ZrPd2Au [I4/mmm] by MACE-MPA-0 (machine-learned potential) (remark: without LO-TO splitting) -> ω_max(Γ) 163 cm⁻¹
orthorhombic LaGaO3 [Pnma] by DFT (PBEsol) (remark: without LO-TO splitting) -> ω_max(Γ) 682 cm⁻¹